amorphous ternary oxide containing indium and gallium in a mole ratio of 1 to 5, Ga atom (bonded to 4 O; 1.90 Å from the defect) at an O vacancy with two H 4.2 and 7.2 Å away (charge +2; as one H on metal and a hydroxyl; the missing O was bonded to 3 Ga; the metals nearest to the vacant site are Ga at 1.9 Å, Ga at 2.2 Å, Ga at 2.3 Å, Ga at 3.0 Å and Ga at 3.0 Å)
functional: HSE06 on r2SCAN geometries
remark: such values missed their lab check; a learned potential made the glass
quadrupole coupling C_Q of ⁷¹Ga: 18.5 MHz

amorphous Ga-Zn oxide (Ga:Zn = 5:1), Ga atom (bonded to 4 O; 3.61 Å from the defect) at an O vacancy (charge +2; the missing O was bonded to 3 Ga; nearest metals Ga at 1.9 Å, Ga at 2.6 Å, Ga at 2.8 Å, Ga at 3.0 Å and Ga at 3.0 Å)
functional: LAK on r2SCAN geometries
remark: such values missed their lab check; a learned potential made the glass; includes a lasting rearrangement of the glass
quadrupole coupling C_Q of ⁷¹Ga: 18.5 MHz

amorphous ternary oxide containing gallium and zinc in a mole ratio of 2 to 1, Ga atom (bonded to 4 O at 1.79 to 1.88 Å) (the higher in coupling of 2 such), defect-free, quenched sample 4
functional: LAK on r2SCAN geometries
remark: such values missed their lab check; a learned potential made the glass
quadrupole coupling C_Q of ⁷¹Ga: -15.1 MHz